First-principles data

PBEsol+DMFT predicts that MgFeNi2C (P4/mmm) has a highest long-lived on-site d-electron moment in the paramagnetic (PM) phase of 0.791 Bohr magnetons, a largest instantaneous d-shell magnetic moment of 1.835 Bohr magnetons and a quasiparticle mass renormalisation of 1.924. PBEsol+DMFT predicts that Sc substituting for Y in Y4PdGa12 (Im-3m) (12.5% Sc) has a highest long-lived on-site d-electron moment in the paramagnetic (PM) phase of 0.006 Bohr magnetons and a largest instantaneous d-shell magnetic moment of 0.768 Bohr magnetons. PBEsol+DMFT gives a Se$_\text{B}$ center in Ir$_3$NiB$_3$ (R$\bar{3}$, #148) (x_Se = 8.33%) a highest long-lived on-site d-electron moment in the paramagnetic (PM) phase of 0.092 Bohr magnetons and a largest instantaneous d-shell magnetic moment of 1.052 Bohr magnetons. PBEsol+DMFT predicts that Mg$_2$Y$_3$CrS$_8$ (R$\bar{3}$m, #166) has a highest long-lived on-site d-electron moment in the paramagnetic (PM) phase of 3.211 Bohr magnetons and a largest instantaneous d-shell magnetic moment of 3.400 Bohr magnetons. PBEsol+DMFT gives the (11$\bar{2}$0) face of TaFeGe (P6$_3$mc, #186) (8.1 Å thick film) a highest long-lived on-site d-electron moment in the paramagnetic (PM) phase of 2.270 Bohr magnetons and a largest instantaneous d-shell magnetic moment of 2.580 Bohr magnetons. PBEsol+DMFT gives a Fe$_\text{Ti}$ center in Sn$_2$TiO$_4$ (P4$_2$/mbc, #135) (1 out of 4) a highest long-lived on-site d-electron moment in the paramagnetic (PM) phase of 4.708 Bohr magnetons and a largest instantaneous d-shell magnetic moment of 4.736 Bohr magnetons. PBEsol+DMFT predicts that Fe$_2$Pt$_2$Pd$_5$ (C2/m, #12) has a highest long-lived on-site d-electron moment in the paramagnetic (PM) phase of 2.898 Bohr magnetons and a largest instantaneous d-shell magnetic moment of 3.032 Bohr magnetons. PBEsol+DMFT predicts that a neutral Ti-on-Ir antisite (14-fold site) in Ti2FeIr2PdAl2 (P-4m2) (32-atom cell) has a highest long-lived on-site d-electron moment in the paramagnetic (PM) phase of 1.326 Bohr magnetons and a largest instantaneous d-shell magnetic moment of 2.003 Bohr magnetons. PBEsol+DMFT gives the (1 1 0) face of Ti$_2$CO (I4$_1$/amd, #141) (4.5 Å thick film) a highest long-lived on-site d-electron moment in the paramagnetic (PM) phase of 0.136 Bohr magnetons, a largest instantaneous d-shell magnetic moment of 1.545 Bohr magnetons and a quasiparticle mass renormalisation of 1.205. PBEsol+DMFT gives a Mn$_\text{Fe}$ center in TaVFe$_4$ (F$\bar{4}$3m, #216) (1 out of 16) a highest long-lived on-site d-electron moment in the paramagnetic (PM) phase of 0.565 Bohr magnetons and a largest instantaneous d-shell magnetic moment of 2.076 Bohr magnetons. PBEsol+DMFT predicts that a neutral Mo vacancy in Hf2MoFe3 (R-3m) (24-atom cell) (remark: not the ground state) has a highest long-lived on-site d-electron moment in the paramagnetic (PM) phase of 1.106 Bohr magnetons and a largest instantaneous d-shell magnetic moment of 2.103 Bohr magnetons. PBEsol+DMFT gives a Fe$_\text{Rh}$ center in K$_4$RhO$_5$ (I4, #79) (1 out of 4) a highest long-lived on-site d-electron moment in the paramagnetic (PM) phase of 2.440 Bohr magnetons and a largest instantaneous d-shell magnetic moment of 2.780 Bohr magnetons. PBEsol+DMFT gives an O$_\text{N}$ center in W$_3$Ni$_2$N (P4$_1$32, #213) (1 out of 4) a highest long-lived on-site d-electron moment in the paramagnetic (PM) phase of 0.073 Bohr magnetons and a largest instantaneous d-shell magnetic moment of 1.061 Bohr magnetons. PBEsol+DMFT predicts that a neutral Sc vacancy (12-fold site) in Sc3CoIn2 (P4/mmm) (24-atom cell) has a highest long-lived on-site d-electron moment in the paramagnetic (PM) phase of 0.626 Bohr magnetons and a largest instantaneous d-shell magnetic moment of 1.536 Bohr magnetons. PBEsol+DMFT gives the (100) surface of WCrB2 (I41md) (4.5 Å film) a highest long-lived on-site d-electron moment in the paramagnetic (PM) phase of 1.101 Bohr magnetons, a largest instantaneous d-shell magnetic moment of 2.297 Bohr magnetons and a quasiparticle mass renormalisation of 1.752. PBEsol+DMFT predicts that the (1 1 0) face of Ti$_4$CoAg (P4/mmm, #123) (8.3 Å thick film) has a highest long-lived on-site d-electron moment in the paramagnetic (PM) phase of 0.907 Bohr magnetons, a largest instantaneous d-shell magnetic moment of 1.862 Bohr magnetons and a quasiparticle mass renormalisation of 1.687.